Calculated properties

- strontium calcium hafnium oxide SrCaHf2O6 in No. 225: r²SCAN (remark: doubtful) hole effective mass (harmonic mean over directions) 1.305 m0
- lanthanum niobate in No. 115, at the lattice parameters of YNbO4: PBE hole effective mass (harmonic mean over directions) 1.263 m0